* La2VTe5 (space group Pbam): r2SCAN+rVV10 mass density 6.72 g cm⁻³, decomposition energy (negative if stable) 85 meV per atom, E_coh 4.54 eV per atom, density of states at the Fermi energy 0.29 per eV per atom
* YMo2N5 (space group P-1): DFT-r2SCAN atomic volume 11.4 Å^3/atom
* InCr2W2O3F9 (space group R32): r2SCAN+U rigidity modulus 34 GPa, modulus of elasticity 89 GPa
* Co2GeTe5 (space group P2/m): r2SCAN+rVV10 ΔHf -0.14 eV per atom
* YCr (space group Pbcm): DFT-r2SCAN net magnetic moment μ 0.33 μB/atom
* Ti2CO2 (space group P21/m): r2SCAN+rVV10 theoretical E_gap 0.00 eV
* ordered FeSn0.5Ge0.5 (space group P-3m1): DFT-r2SCAN (remark: the magnetic order is undecided) maximum local magnetic moment 2.64 μ_B, magnetisation μ0M 0.00 T, magnitude of the spin polarization at the Fermi level 0.00 %, energy advantage of parallel spin alignment over the best alternative arrangement -4 meV per magnetic atom
* FeGa3N4 (space group P3m1): DFT-r2SCAN energy gain of the lowest magnetic state found (collinear or noncollinear) over the trial's own order 37.0 meV per magnetic atom, energy gain of noncollinear order at fixed geometry 51.7 meV per magnetic atom, relative spin angle θ for the closest neighbors that are not collinear 120 degrees, energy gain of noncollinear order over the lowest collinear state 37.0 meV per magnetic atom, energy lowering from the most stable planar or collinear to a non-coplanar spin structure 0.0 meV per magnetic atom, stabilisation of the most favourable collinear or non-collinear magnetic structure with respect to FM 548 meV per magnetic atom
* BaMn3S4 (space group Pa-3): DFT-r2SCAN maximum local magnetic moment 3.99 μ_B, magnetisation μ0M 0.00 T, energy advantage of parallel spin alignment over the best alternative arrangement -272 meV per magnetic atom
* ZnScGaZrN4 (space group R3m): DFT-r2SCAN rigidity modulus 114 GPa, modulus of elasticity 286 GPa
* Nb3SbS6 (space group P-6m2): r2SCAN+rVV10 maximum local magnetic moment 0.34 μ_B, magnetisation μ0M 0.00 T, magnitude of the spin polarization at the Fermi level 0.00 %
* usovite-type Ba2CaCoFe2F14: r2SCAN+U bulk modulus 67 GPa